According to PET-OMat-S (machine-learned potential), a neutral Sb monovacancy in Au5AgSb (P4/mmm, no. 123) (28-atom supercell, elemental reference states) has a defect formation energy of 0.87 eV. At the AM05 level, a neutral Ag self-interstitial in AgCuIn4 (Fmmm, no. 69) (24-atom supercell, elemental reference states) (remark: doubtful: it includes the strain energy of another functional's geometry) shows a defect formation energy of 0.39 eV.